Crystal, Theory, Remark, Result
individual tungsten atom adsorbed on the (111) surface of copper under an equibiaxial compressive strain of 1.5%, transition-state theory on r2SCAN+rVV10, "not checked against measurements; only a scale, as the barrier is under 3 kT", adatom hop rate per path along the easy diffusion direction at 25 °C 6.3e+11 s⁻¹; adatom hop rate per path along the easy diffusion direction at 100 °C 7.3e+11 s⁻¹; adatom hop rate per path along the easy diffusion direction at 250 °C 8.5e+11 s⁻¹; adatom hop rate per path along the easy diffusion direction at 400 °C 9.3e+11 s⁻¹
isolated Al adatom on Mo(100), transition-state theory on PBEsol, the same calculation in r2SCAN+rVV10 missed its lab check on barriers, adatom hop rate per path along the easy diffusion direction at 25 °C 1.1e-09 s⁻¹; adatom hop rate per path along the easy diffusion direction at 100 °C 2.6e-05 s⁻¹; adatom hop rate per path along the easy diffusion direction at 250 °C 2.5 s⁻¹; adatom hop rate per path along the easy diffusion direction at 400 °C 1500 s⁻¹
single Cu adatom on one layer of pseudomorphic Pd on Ru(0001), transition-state theory on r2SCAN+rVV10, not checked against measurements; the added element's arrangement is assumed, adatom hop rate per path along the easy diffusion direction at 25 °C 4.3e+10 s⁻¹; adatom hop rate per path along the easy diffusion direction at 100 °C 9.2e+10 s⁻¹